[optB86b-vdW] 5-layer stack of BN in Ab Ca Ac Ca Ac stacking, sites lettered from the bottom, anions in capitals (remark: not checked against measurements): avg. ESP at layer 2 atoms minus avg. ESP at layer 1 atoms (bottom-up numbering) = -114.5 mV, avg. ESP at layer 3 atoms minus avg. ESP at layer 2 atoms (bottom-up numbering) = -1.0 mV, avg. ESP at layer 4 atoms minus avg. ESP at layer 3 atoms (bottom-up numbering) = -1.1 mV, avg. ESP at layer 5 atoms minus avg. ESP at layer 4 atoms (bottom-up numbering) = -23.9 mV